SnCsF3 [Pm-3m] by LDA -> volumetric mass density 5.193 g/cm3, avg. NN distance rNN 2.502 Å, unit cell dimension a 4.621 Å, ⟨dNN⟩ (Sn site, 6-fold coordination) 2.311 Å
Li6Hf2S7 [C2/c] by GGA-PBE -> volumetric mass density 3.712 g/cm3, avg. NN distance rNN 2.478 Å, unit cell dimension a 12.73 Å, b lattice parameter 7.280 Å, c lattice constant 12.26 Å, lattice angle β of the conventional cell 101.1 deg
Cd6SeSTe4 [C222] by r²SCAN -> volumetric mass density 5.541 g/cm3, avg. NN distance rNN 2.716 Å, unit cell dimension a 6.394 Å, b lattice parameter 19.00 Å, c lattice constant 6.393 Å, ⟨dNN⟩ (Cd site, 4-fold coordination) 2.763 Å
Ga2AlNBi2 [I-4m2] by GGA-PBE -> volumetric mass density 6.733 g/cm3, avg. NN distance rNN 2.433 Å, unit cell dimension a 3.936 Å, c lattice constant 19.05 Å, ⟨dNN⟩ (Bi site, 4-fold coordination) 2.770 Å